First-principles data

HSE06 ΔSCF on r2SCAN+rVV10 geometries run on α-cristobalite SiO2(101) with 4.9 F per nm², C atom (in C2H6N; bonded to 3 H and N; one of 2 alike) of reacted ZrCp(NMe2)3 (split into C9H17FN2Zr (with F from the slab, with no bond to the surface) and C2H6N (on Si)), coverage 0.61 per nm² (remark: not checked against measurements; other products may be lower) finished: XPS chemical shift of C 1s relative to carbon bonded to 3 H and N in gaseous cyclopentadienyl tris(dimethylamino)zirconium = 0.46 eV
DFT-PBEsol run on Ir(111), with a quarter layer of O in fcc hollows (2×2), band of the antisymmetric Ru-C stretch of CH bonded to two C and Ru (4 modes per cell) at the reacting site after the step RuCp2 → C10H9Ru* + H* (RuCp2 dissociates at a C-H bond of a ring), computational cell 1.0 nm² in area (remark: not checked against measurements; the product may have lower forms) finished: IR band intensity per simulation cell (electric field along the surface normal) = 13 km/mol
HSE06 ΔSCF on r2SCAN+rVV10 geometries run on fluorinated monoclinic HfO2(-111), with 18.3 F per nm², O atom (bonded to C, and to Hf of the surface) of intact adsorbed CF3COOH, coverage 0.76 per nm² (remark: not checked against measurements; the surface is metastable, as it has a lower form; a bond of the surface opens) finished: ΔBE(O 1s) vs. O bonded to C in CF3COOH(g) = 0.45 eV
DFT-r2SCAN run on HfO2 in the orthorhombic Pbcn structure with 6.25% Sc on the cation sublattice and 1.56% charge-compensating vacancies on the O sublattice, -1% biaxial strain relative to the polar phase's (001) plane, lowest-energy orientation for this phase, one Hf30Sc2O63 SQS cell (remark: not checked against measurements) finished: energy difference from the polar Pca2_1 film, E − E_film(Pca2_1) = 33.8 meV per formula unit
rev-vdW-DF2 run on Si(111), with one OH on each top Si atom, ordered monolayer of the aminosilane C16H37NSi (O-H* + R-SiMe2(NMe2) → O-SiMe2R* + HNMe2, R = dodecyl), coverage 3.13 molecules nm⁻², 2 per surface cell (remark: this kind of calculation missed its lab check; such changes were mostly too negative; includes a rearrangement of the surface) finished: work function shift ΔΦ on coating (vacuum-level step, excluding band bending) = -0.34 eV
rev-vdW-DF2 run on reaction Ru(C6H6)(chd)* → Ru(chd)* + C6H6* on Ru(10-15) precovered with 5.9 O per nm², 1.69 nm² cell, chd: 1,3-cyclohexadiene (remark: the layer rearranges into a higher form than its reference, and a lower one may exist; the search may have missed a lower arrangement of the layer) finished: breaking Ru-C bond distance at the TS = 2.88 Å, ν‡ (magnitude of the imaginary frequency, fixed slab) = 61 cm^-1, net atomic Bader charges summed over the adsorbate in the transition state = -0.04 e, ΔZPE‡ (forward) = -0.01 eV
HSE06 on r2SCAN geometries run on non-crystalline Ga-Zn oxide of metal composition Ga:Zn = 1:2, Zn atom (with a share of the trapped electrons; neighbours O at 1.96, 2.03 and 2.06 Å; nearest metal Zn at 2.40 Å; 1.92 Å from the defect) at an O vacancy holding one H (charge -1; as H on metal; the missing O was bonded to 1 Ga and 3 Zn; nearest metals Zn at 1.8 Å, Zn at 1.9 Å, Zn at 1.9 Å, Ga at 2.3 Å and Zn at 3.2 Å) (remark: such values missed their lab check; a learned potential made the glass; metals trap two of the electrons, and in HSE06 such forms are almost never as stable as charge +1) finished: nuclear quadrupole coupling constant C_Q of ⁶⁷Zn = -19.6 MHz, electric-field-gradient (EFG) asymmetry η = 0.72
DFT-HSE06 run on α-Al2O3 (R-3c), Hf on Al's site next to a vacancy of Al, charge 0, spin 1, about C1 symmetry, nucleus: Hf with 6 O at 1.90 to 2.25 Å, part of the defect, 3.48 Å from the atom with the most spin (remark: the isotropic part lacks core polarization) finished: ¹⁷⁷Hf principal hyperfine coupling constant (smallest in magnitude) = -0.41 MHz, ¹⁷⁷Hf principal hyperfine coupling constant (middle by magnitude) = -0.52 MHz, hafnium-177 hyperfine interaction tensor eigenvalue farthest from zero = -0.55 MHz
harmonic transition-state theory on RPBE//rev-vdW-DF2 run on reaction H2O* + O* → 2 OH* on Si/Ti-terminated C54-TiSi2(131) (axes a < b < c) finished: log₁₀(k_1/s⁻¹), forward step, per site with θ = 1 for each adsorbed reactant, T = 200 °C = 7.5, log₁₀(k_1/s⁻¹), forward step, per site with θ = 1 for each adsorbed reactant, T = 300 °C = 8.3, log₁₀(k_1/s⁻¹), forward step, per site with θ = 1 for each adsorbed reactant, T = 400 °C = 8.9, common logarithm of the rate constant of the back reaction in s⁻¹ per site, at 300 °C and unit coverages = 5.1
optB88-vdW on rev-vdW-DF2 geometries run on bare Rh(111), ordered monolayer of the carboxylic acid C7H6O2 (R-COOH → RCOO* + ½ H2, R = phenyl), 3.22 molecules per nm², 1 per cell (remark: not checked against measurements) finished: per-molecule reaction energy ΔE_r (from the uncoated surface and gaseous reactant, ΔE_r < 0 favorable) = -1.27 eV
DFT-PBEsol run on polar orthorhombic (Pca21) HfO2 with Ti on 6.25% of the cation sites, (001) thin film, +2% epitaxial strain, one Hf30Ti2O64 SQS supercell, lowest unconstrained path found for ferroelectric switching of 32 f.u. (remark: not checked against measurements; the path passes a structure below both polar states; its saddle is one of uniform reversal) finished: ferroelectric switching barrier = 5.5 meV per formula unit
DFT-PBEsol run on platinum (#225), crystal surface cut parallel to the (3 -1 1) plane, unreconstructed (100) vicinal (remark: not checked against measurements) finished: work function φ = 5.7 eV
HSE06 ΔSCF on r2SCAN+rVV10 geometries run on GaN(0001) with its top Ga layer fully capped by OH and H2O in a 3:1 ratio, F atom (in F6Mo; bonded to Mo, and to Ga of the surface; one of 2 alike) of reacted MoF6 (turned into F6MoO (with O from the slab, on Ga)), adsorption density 0.95 nm⁻² (remark: not checked against measurements; the slab has an unscreened polarization field; the surface is metastable, as it has a lower form; other products may be lower) finished: ΔBE(F 1s) vs. F bonded to Mo in MoF6(g) = -3.25 eV
transition-state theory on RPBE with r2SCAN+rVV10's prefactor run on isolated Nb adatom at the B-type step (triangular microfacet) on Cu(111) (remark: the same calculation in r2SCAN+rVV10 missed its lab check on barriers; the adatom is metastable, as it's lower once it enters or rearranges the surface; functionals disagree on its spin) finished: hop-over (roll-over) step-descent rate per path at 25 °C = 0.049 s⁻¹, hop-over (roll-over) step-descent rate per path at 100 °C = 27 s⁻¹, hop-over (roll-over) step-descent rate per path at 250 °C = 34000 s⁻¹, hop-over (roll-over) step-descent rate per path at 400 °C = 1.8e+06 s⁻¹
B3LYP-D4/C-PCM run on TS4 for the aqueous cleavage of the Si-N bond in the SiF3-N(SiH3)2 cluster model of silicon nitride by HF2⁻, 4 further explicit waters, etchant at 1 mol/L, associative path; at this point: Si-N breaks finished: Si–N(leaving group) distance = 3.404 Å, unsigned wavenumber of the imaginary mode = 36 cm^-1
HSE06//r2SCAN+rVV10 run on β-Si3N4(10-10) with 4.5 NH2 and 4.5 NH per nm², after replacing 0.8 NH2 per nm² by Br, reaction NH2(surface) + 1/2 Br2(g) → Br(surface) + 1/2 N2(g) + H2(g), 1.32 nm² cell (remark: not checked against measurements) finished: average reaction energy from zero to this coverage = 0.34 eV